Simulation summary

LiAg2Br3(100) [Cmmm], film 8.4 angstroms in thickness by DFT-PBEsol -> mean distance to the nearest neighbour 2.757 Å, distance between the film's outermost nuclei 5.992 Å, shortest distance between two atoms 2.593 Å
NaCl-type hafnium(IV) carbide(001), film 9.3 angstroms in thickness by DFT (LDA) -> work function 4.35 eV; vs experiment: HfC (Fm-3m): work function = 3.4 eV